{"formula": "reaction Rh(C2H4)(Cp)* → Rh(Cp)* + C2H4* on Al/Rh-terminated RhAl(110)", "xc": "rev-vdW-DF2", "remark": "this method puts whole depositions too far uphill", "reaction energy for separately adsorbed reactants and products [eV]": -0.48}
{"formula": "gas-phase reaction Si(OtBu)4 + HF → SiF(OtBu)3 + tBuOH", "xc": "PBE0-D3(BJ)", "remark": "not checked against measurements", "enthalpy of reaction at 298 K [kJ mol⁻¹]": -32.1, "reaction entropy change at 298 K, 1 bar [J/(mol K)]": 65}
{"formula": "gallium mononitride", "case": "(Al_Ga–Vac_Ga) defect complex, charge -2, spin 1/2, about C1 symmetry, nucleus: Ga with 4 N at 1.94 to 1.96 Å, 4.74 Å from the atom with the most spin", "xc": "DD-PBE0 on HSE06 geometries", "remark": "the isotropic part lacks core polarization", "⁶⁹Ga isotropic hyperfine coupling [MHz]": 7.39, "anisotropic part (A∥ − a_iso)/2 of the ⁶⁹Ga hyperfine interaction [MHz]": 1.94}
{"formula": "P21/c ZrO2 with 3.12% of the cations replaced by Ba and 6.25% by Nb", "case": "unstressed, disorder represented by a single Zr29Nb2BaO64 quasirandom cell", "xc": "HSE06", "remark": "not checked against measurements", "shortest axis of the pseudocubic unit cell [Å]": 5.166, "intermediate pseudo-cubic cell parameter [Å]": 5.212, "longest pseudocubic lattice parameter [Å]": 5.331}
{"formula": "monoclinic HfO2", "sg": "P21/c", "case": "P on O's site, on the O site with 3 Hf neighbours at a mean 2.08 Å, net spin 0 μB at charge +7 and 1 μB at charge +6", "xc": "HSE06", "remark": "it has rearranged away from the named sites; one charge is never the lowest (negative U); an unsure charge correction; the host also self-traps holes; such energies were too low in their lab check", "photon energy of vertical emission on hole capture at charge +6, if radiative [eV]": 0.50, "vertical photoionization energy for hole emission from charge state +7 [eV]": 4.41}
{"formula": "surface reaction CHNH2_ads → CHNH_ads + H_ads on single-crystal Mo(110)", "xc": "r2SCAN+rVV10//rev-vdW-DF2", "remark": "not checked against measurements", "reaction energy for separately adsorbed reactants and products [eV]": -1.28}
{"formula": "MgO", "sg": "Fm-3m", "case": "Pt on Mg's site, charge +2", "xc": "r²SCAN", "radial distance R of the 6 nearest O atoms from Pt [Å]": 2.04, "stretching force constant between platinum and each of its 6 nearest oxygen atoms [eV/Å²]": 12.7}
{"formula": "elemental silicon", "case": "F_i defect, charge state -1, free-carrier scattering neglected, defect concentration 1 × 10²⁰ cm⁻³", "xc": "r2SCAN + T-matrix and Boltzmann transport", "remark": "this method missed its lab check on dopants that give free carriers", "lattice thermal conductivity κL at 200 K [W/mK]": 167, "lattice thermal conductivity κL at 400 K [W/mK]": 78.3, "lattice thermal conductivity κL at 600 K [W/mK]": 52.1}
{"formula": "cubic germanium", "sg": "Fd-3m", "case": "constant hydrostatic P = 8 GPa, tension ∥ [100], other σij relaxed, σ and ε referenced to the state under P alone", "xc": "HSE06 on r2SCAN geometries", "remark": "not checked against measurements; a rough estimate, from a coarse k-mesh; in r2SCAN an instability sets in before the peak", "ideal strength in tension, estimated at the strain where the r2SCAN stress peaks [GPa]": 23.1}
{"formula": "a-Al2O3 slab with 7.2 surface OH per nm²", "case": "reaction O-H* + MoCl5 → O-MoCl4* + HCl at a full inhibitor layer of butylphosphonic acid (bound by BuPO3H2 + OH* → PC4H10O3* + H2O; 5.4 per nm²), less one molecule per cell,, lateral cell area: 1.11 nm²", "xc": "r2SCAN+rVV10", "remark": "not checked against measurements; from a constrained structure, not a true saddle; one patch of a glass that a learned potential made; the reference layer relaxed to a lower form; the slab has a lower form; the true top may be higher", "apparent barrier (transition state vs. separated reactants) [eV]": 1.19, "Ea from the adsorbed state [eV]": 2.71, "shift of the transition-state energy by the inhibitor, inhibited less uninhibited surface, each at its best site [eV]": 2.50}
{"formula": "gaseous AlMe3(OMe2)", "case": "name: (dimethyl ether)trimethylaluminium", "xc": "binary-encounter-Bethe (BEB) theory on Hartree-Fock orbitals with an ωB97M-V threshold", "remark": "not checked against measurements", "total electron-impact ionization cross section at 70 eV [Å²]": 19.7, "total electron-impact ionization cross section at 100 eV [Å²]": 19.0, "total electron-impact ionization cross section at 200 eV [Å²]": 14.9, "total electron-impact ionization cross section at 500 eV [Å²]": 8.67, "total electron-impact ionization cross section at 1000 eV [Å²]": 5.24}
{"formula": "acid hydrolysis of the Si–N bond in the silicon nitride cluster model Si(NHSiH3)F2-NHSiH3 by H3O⁺ in aqueous solution", "case": "plus 3 explicit H2O, etchant conc. 1 M, proceeding associatively on a path other than the lowest found", "xc": "PBE0-D3(BJ)/SMD//B3LYP-D4", "remark": "this method missed its lab check; ωB97M-V's Si-N barriers are far below those from measured etch rates", "ΔG‡ at 25 °C (maximum rise in G from the reactants or any prior minimum) [kJ mol⁻¹]": 58.6}